Q: What does LDA give for the InPt₂Sc (110) surface in #123 (film thickness 17.0 Å) (remark: doubtful: it includes the strain energy of another functional's geometry)?
A: The surface energy σ is 1.24 J/m².

Q: What does HSE06 give for a Ca-for-Y substitution (Ca_Y) in ScYB₄ in #191 (substituted fraction x = 1/9)?
A: The density of states within about 0.4 eV of the Fermi energy is 0.228 states/eV per atom.

Q: What does r²SCAN+SOC give for a neutral Ge vacancy defect (Vac_Ge) (site 1 of 5) in AlZr₄Ge₇ in #5 (vs. pure elements, 48 atoms/cell) (remark: doubtful: it includes the strain energy of another functional's geometry)?
A: The formation energy is 2.34 eV.

Task: estimate the PBEsol result for K₂RbI₃ in #71 (remark: without LO-TO splitting).
Answer: highest Γ-point phonon frequency 108 cm^-1

Task: estimate the MACE-MPA-0 (machine-learned potential) result for stannite copper cadmium germanium sulfide.
Answer: ΔE_f -0.41 eV per atom

Task: estimate the LDA result for InSnSb in R3m (remark: doubtful: it includes the strain energy of another functional's geometry).
Answer: ΔE_f 0.01 eV per atom

Q: What does PBEsol give for the GaZnMg (112̄0) surface in #187 (film thickness 8.7 Å) (remark: doubtful)?
A: The density of states within about 0.2 eV of the Fermi energy is 0.435 states/eV per atom.

Task: estimate the LDA result for barium metastannate (BaSnO₃) in #62 (remark: doubtful: it includes the strain energy of another functional's geometry).
Answer: ΔE_f -2.48 eV per atom